| Formula | Space group | System | Method | WF [eV] |
|---|---|---|---|---|
| CaO₆Ti₄(001) surface | #63 | - | r2SCAN | 2.15 |
| Rh3Bi4 | C2/m | (20-1) surface | r2SCAN | 3.98 |
| Ca₃In₃S₁₆Sc₈(0001) surface | #166 | - | r2SCAN | 3.55 |
| Hg3Nb13N12 | P-6m2 | (0001) surface | r2SCAN | 4.51 |
| BMoTc₂(021) surface | #63 | - | r2SCAN | 4.62 |
| Hf₈N(021) surface | #58 | - | r2SCAN | 3.44 |
| Pt₈Zn(0001) surface | #148 | - | r2SCAN | 5.57 |
| InLaNa₂Pb₄(103) surface | #139 | - | r²SCAN+rVV10 | 3.52 |
| Ir6BeGa4Al | C2/m | (40-1) surface | r2SCAN | 5.10 |
| Hg₂Mg₄O₃(0001) surface | #164 | - | r2SCAN | 4.51 |
| CsCl-type FeRh(211) surface | - | - | r2SCAN | 4.28 |
| Ga₂GePd₄Rh(201) surface | #55 | - | r²SCAN+rVV10 | 4.92 |
| RhSe₅Y₆(010) surface | #12 | - | r2SCAN | 2.77 |
| IrRuY₂(111) surface | #123 | - | r2SCAN | 3.53 |
| BGe₃Nb₅(010) surface | #62 | - | r2SCAN | 4.89 |
| B₂Pd₃(011̄2) surface | #167 | - | r2SCAN | 4.72 |
| B₂Ru(110) surface | #59 | - | r2SCAN | 5.31 |
| Mo₇V(111) surface | #123 | - | r2SCAN | 4.12 |
| ErGa₂Pd(010) surface | #63 | - | r2SCAN | 4.45 |
| Sb₂Zr(110) surface | #129 | - | r2SCAN | 4.50 |
| Hf₆N(21̄1̄3) surface | #148 | - | r2SCAN | 3.89 |
| Fe₄GaMn(011̄) surface | #2 | - | r2SCAN | 4.20 |
| AlPt₂Sc(211) surface | #225 | - | r2SCAN | 3.94 |
| AlIr2O6 | Cmmm | (010) surface | r2SCAN | 6.63 |
| Fe₃Ga₄(001) surface | #12 | - | r2SCAN | 4.53 |
| B₂SiW₂(104) surface | #59 | - | r2SCAN | 4.68 |
| InPdSn(112) surface | #131 | - | r2SCAN | 4.42 |
| Ca2Pd6Si | R-3m | (0001) surface | r2SCAN | 4.52 |
| As₂Ca(011) surface | #11 | - | r²SCAN+rVV10 | 4.20 |
| C₂GaV₅(011) surface | #71 | - | r2SCAN | 3.94 |
| LaTa2O6 | C2/m | (110) surface | r2SCAN | 3.13 |
| CaRh3Ga2 | P6/mmm | (30-31) surface | PBEsol | 4.17 |